Computed values

r2SCAN run on VSi₂/H-terminated diamond(110) contact finished: areal energy density of the interface = 1.45 J/m²
HSE06 with spin–orbit coupling run on Zn0.875Mg0.125S0.6875Te0.3125/Cd0.0625Mg0.9375S on GaAs(001) finished: CBO (Cd₀.₀₆₂₅Mg₀.₉₃₇₅S relative to Zn₀.₈₇₅Mg₀.₁₂₅S₀.₆₈₇₅Te₀.₃₁₂₅) = 0.402 eV, VBO (Zn₀.₈₇₅Mg₀.₁₂₅S₀.₆₈₇₅Te₀.₃₁₂₅ relative to Cd₀.₀₆₂₅Mg₀.₉₃₇₅S) = 1.787 eV, calculated band gap E_g of Zn₀.₈₇₅Mg₀.₁₂₅S₀.₆₈₇₅Te₀.₃₁₂₅ = 2.099 eV, calculated band gap E_g of Cd₀.₀₆₂₅Mg₀.₉₃₇₅S = 4.288 eV
r2SCAN with HSE06 band edges run on crystalline NbVN₂ electrode on a-HfO₂ (remark: a learned potential made the glass; doubtful) finished: hole injection barrier = 4.187 eV
dielectric-dependent PBE0 run on a-AlPO₄ in contact with InGaAs₂ (remark: a learned potential made the glass; this method failed its lab check) finished: calculated E_g (insulator) = 9.065 eV
r2SCAN run on crystalline Ni₃Ta electrode on a-HfO₂ (remark: a learned potential made the glass; this method failed its lab check) finished: gate electrode EWF = 4.128 eV
r2SCAN with HSE06 band edges run on Ir₃Mo electrode on a-HfSiO₄ (remark: a learned potential made the glass; doubtful) finished: hole injection barrier = 4.152 eV
a dielectric-dependent hybrid with spin–orbit coupling run on β-Al₀.₇₅Ga₁.₂₅O₃/β-Al₁.₅In₀.₅O₃ heterojunction, pseudomorphic on β-Al₀.₇₅Ga₁.₂₅O₃(001) (remark: this method failed a lab check: barrier for holes) finished: VBO (β-Al₀.₇₅Ga₁.₂₅O₃ relative to β-Al₁.₅In₀.₅O₃) = 0.101 eV
r2SCAN+rVV10 run on Co(0001) on ZrN(001) (rock salt structure) finished: work of separation (WoS) = 2.95 J/m², adhesion energy W_ad (capped at twice the metal's surface energy) = 2.95 J/m², equilibrium wetting angle θ_eq = 81 degrees, metal–substrate distance = 2.24 Å